| Crystal | Functional | Work of separation [J/m2] | Minimum atom–atom distance between film and substrate [angstrom] | Interface dipole [eV] |
|---|---|---|---|---|
| I$\bar{4}$2d CuBSe$_2$ (101)/Pnma barium carbonate (101) | r2SCAN+rVV10 | 0.60 | 1.99 | 1.61 |